Computed values

- Cs1 O8 Sc1 Se2 [P-3m1, #164]: MACE-MPA-0 (machine-learned potential) (remark: without LO-TO splitting) top optical phonon 905 cm-1
- baddeleyite TiO2: DFT-PBEsol shear modulus (Hill average) 102.2 GPa, Young's modulus (Hill average) 261.5 GPa, Poisson's ratio (Hill average) 0.279, longitudinal speed of sound in a polycrystal 8.479 km/s, transverse speed of sound in a polycrystal 4.697 km/s; vs lab value: TiO2 (phase not stated): shear modulus 113 GPa (polycrystal, 298 K); TiO2 (rutile, P42/mnm): Poisson's ratio 0.28, longitudinal speed of sound 9.15 km/s (polycrystal), transverse speed of sound 5.138 km/s (single crystal, 298 K, Hill average from single-crystal constants, ultrasonic pulse); TiO2 (tetragonal): Young's modulus 283 GPa
- Au3 Gd1 Li2 [P4/mmm, #123]: PBEsol+U net moment 1.2 μB/atom
- In1 O7 Pb2 Y1 [Imma, #74]: DFT-r2SCAN mean electron mass 0.20 m_e
- ordered Ta0.3Nb0.7 [C2/m, #12]: DFT-r2SCAN lattice constant a 13.64 Å, lattice constant b 4.666 Å, lattice constant c 5.721 Å, density 11.00 g/cm³, mean distance to the nearest neighbour 2.847 Å, β of the conventional cell 98.30 °
- Ge3 Pb1 Se6 [Pm, #6]: r2SCAN+rVV10 volume 24 Å³/atom
- Ag1 Ni2 Sn6 [C2/m, #12], ε_biax = -0.75% in the (001) plane: DFT-r2SCAN volume 21 Å³/atom
- Ca1 In2 O6 Si1 [Cc, #9]: DFT-HSE06 calculated smallest direct gap 3.845 eV